DFT results

Within DFT (r2SCAN), the (11-20) face of LiGaTe2 (lithium gallium telluride) in No. 160 (15.4 Å thick) is found to have a theoretical electronic band gap of 0.73 eV. In experiments on bulk LiGaTe2 (chalcopyrite, I-42d), the band gap is 2.31 eV.
Within LAK, a rock-salt BaO(001) slab (16.8 Å thick) is found to have a CBM depth below vacuum of 0.90 eV. Measurements on BaO (Fm-3m) find an electron affinity of 1 eV.
Within DFT-PBEsol, a neutral vacant Al site (Va_Al) in ScIn2Al3N6 (scandium indium aluminum nitride) in No. 157 (36-atom supercell, elemental reference states) is found to have a formation enthalpy of 8.97 eV.
Within DFT-PBEsol, Th2Sn3Bi3 in R-3m is found to have a density of states N(E) averaged over approximately E_F ± 0.4 eV of 0.582 states/eV per atom.